When a 2D sheet of ScAlCl6 (#146) (2-layer slab) is calculated with HSE06 hybrid DFT, the calculated bandgap energy is 5.4 eV.